Simulation summary

Calculations on C4H12F4O2Se2Sn2 in P-1 (+1.2% uniaxial strain parallel to [100]) with PBEsol+D3(BJ) (remark: doubtful: the cell may not be fully relaxed) yield a mean electron mass of 1.43 electron masses. With rSCAN, we obtain for B1 AlN (-3% uniaxial strain parallel to [110]) (remark: doubtful) a mean electron mass of 0.37 electron masses. With AM05, we obtain for Y2SeO6 in I-42m (-2% biaxial strain in the (110) plane) a mean electron mass of 0.78 electron masses. With DFT-r2SCAN, we obtain for Lu3Cu3SeS5 in P31m (+4.5% shear strain between [1-100] and [11-20]) (remark: doubtful) a mean electron mass of 0.68 electron masses. With DFT-PBEsol, we obtain for RbHg2InTe4 in I222 a mean electron mass of 0.23 electron masses. With vdW-DF3-opt2, we obtain for Ga2AlB2N5 in R3m (P = 9 GPa) a mean electron mass of 0.42 electron masses. With SCAN, we obtain for ordered Sn0.5Si0.5O2 in Cc a mean electron mass of 0.51 electron masses. With optB88-vdW, we obtain for tetragonal BiOBr in P4/nmm a mean electron mass of 0.44 electron masses. With DFT-PBEsol, we obtain for NaReO4 in I4_1/amd a mean electron mass of 3.13 electron masses. With DFT-PBEsol, we obtain for Lu2CN2O2 in P-3m1 a mean electron mass of 0.62 electron masses. Calculations on LiAgC2 in P-6m2 (-3% (0001) biaxial strain) with DFT-r2SCAN yield a mean electron mass of 0.30 electron masses. Calculations on AgAuCdSiS4 in I-4 with BLYP yield a mean electron mass of 0.12 electron masses. With DFT-r2SCAN, we obtain for Rb2SI4 in I4/mmm (keeping the Rb2SBr4 lattice) a mean electron mass of 0.33 electron masses. With DFT-PBEsol, we obtain for Au2Mo2O7 in P-1 (remark: doubtful) a mean electron mass of 1.12 electron masses. Calculations on C6H18Cl4P2Si in P2_1/c (P = 1 GPa) with r²SCAN+D3(BJ) (remark: doubtful) yield a mean electron mass of 2.46 electron masses. With GLLB-SC, we obtain for NaAg3HfTe4 in P-43m a mean electron mass of 0.35 electron masses. With DFT-PBEsol, we obtain for ordered Mg0.75Zn0.25Ge0.5Si0.5O3 in P1 a mean electron mass of 0.39 electron masses. Calculations on AgIn2PSe2 in I-4m2 with DFT-r2SCAN yield a mean electron mass of 0.05 electron masses. With DFT-r2SCAN, we obtain for BaCaTi2O6 in Amm2 (+3% biaxial strain in the (010) plane) a mean electron mass of 0.90 electron masses. Calculations on cristobalite-type GeO2 in P4_12_12 (-2.4% uniaxial strain parallel to [110]) with DFT (LDA) yield a mean electron mass of 0.43 electron masses. Calculations on BaCa5O6 in C2/m with DFT-r2SCAN (remark: doubtful) yield a mean electron mass of 0.56 electron masses. Calculations on Hf2SnS5Se in P3m1 (-3% (0001) biaxial strain) with HSE06+D3 yield a mean electron mass of 0.45 electron masses. With DFT-PBEsol, we obtain for In2AlN3 in P3m1 (ε = +1.5% along [0001], all other strain components zero) (remark: doubtful: the gap is so narrow that the bands may be inverted) a mean electron mass of 0.06 electron masses. Calculations on Na3LaCl6 in R3 with DFT-HSE06 yield a mean electron mass of 2.51 electron masses. With DFT-r2SCAN, we obtain for Rb2K2AuBr2Cl in P2/m a mean electron mass of 0.70 electron masses. Calculations on SiC2N4 in Pn-3m (+3% biaxial strain in the (001) plane, other dimensions held) with DFT-PBEsol yield a mean electron mass of 1.16 electron masses. With DFT-PBEsol, we obtain for MgCdZn2S4 in I-42m (+0.75% biaxial strain in the (001) plane) a mean electron mass of 0.18 electron masses. Calculations on BeHg3S4 in P-43m (+2.4% (001) biaxial strain, out-of-plane dimension fixed) with DFT-HSE06 yield a mean electron mass of 0.13 electron masses. Calculations on Cs2N3I in P4/mbm (on the lattice of Cs2N3Br) with DFT-r2SCAN yield a mean electron mass of 0.60 electron masses. Calculations on Pb3ZrTi2O9 in P4/mmm with DFT-PBEsol yield a mean electron mass of 0.72 electron masses. Calculations on ordered In0.125Ga0.375Al0.5N in P3m1 (P = 6 GPa) with DFT-r2SCAN yield a mean electron mass of 0.37 electron masses. With LAK, we obtain for HfSnPt2S8 in C2/c (remark: doubtful) a mean electron mass of 0.47 electron masses.